{"compound": "Gd2S3-type yttrium oxide", "system": "Mg-on-Y substitution (MgY), Wyckoff site 4c, atomic coordinates 0.18, 0.25, 0.2", "method": "r²SCAN with HSE06 band edges", "zero-phonon line (ZPL) for electron capture at q = 0 [eV]": 3.49, "lattice relaxation energy for electron capture by the 0 charge state [eV]": 1.39, "mean phonon energy ħω for electron capture at q = 0 [meV]": 58, "Huang–Rhys factor (lower bound) for electron capture in the 0 charge state": 23.8, "classical barrier for nonradiative electron capture in the 0 charge state [eV]": 0.80, "free-to-bound emission peak (radiative electron capture, initial q = 0) [eV]": 2.10}
{"compound": "triclinic YVSe4", "space_group": "No. 2", "method": "r²SCAN+rVV10", "exfoliation energy [meV Å⁻²]": 16.1, "E_exf [meV/atom]": 62, "monolayer E_vac − E_VBM [eV]": 6.36, "monolayer EA [eV]": 5.15}
{"compound": "tetragonal AgTe2Se(112)", "space_group": "No. 107", "system": "terminated by AgTe over TeSe", "method": "r²SCAN+rVV10", "work function [eV]": 4.9}
{"compound": "orthorhombic strontium zirconate", "space_group": "No. 62", "system": "neutral O vacancy defect (VO), O-rich chemical potential, lattice site 4c, frac. coords. [0.48, 0.25, 0.57]", "method": "r²SCAN", "unrelaxed defect formation energy [eV]": 7.15, "change in net magnetisation [μ_B]": 0.0}